We ran DFT-PBEsol on SnCu2O3 (Imm2, orthorhombic) and found that its DOS near EF (about ±0.2 eV) is 0.235 states/eV per atom. We ran WC on Al2In4AsPSb4 (C2, monoclinic) and found that its E_form is -0.14 eV per atom.